DFT results

LaAgOS (space group P4/nmm), O vacancy, in the growth that favours it most; r²SCAN with HSE06 band edges (remark: further charges may be stable; The perfect crystal gains by a distortion that a defect or a carrier set off in another calculation, so it is probably unstable at 0 K, and these numbers are for the undistorted form); defect formation energy ΔH_D,q (q = +2, E_F = E_V): -0.75 eV; defect formation energy ΔH_D,q (q = +1, E_F = E_V): 1.03 eV
aluminum orthotantalate(40-1) (space group #12), 2 O termination above Ta; r2SCAN; shift of the outer O atoms toward the vacuum, relative to the slab midplane: 0.01 Å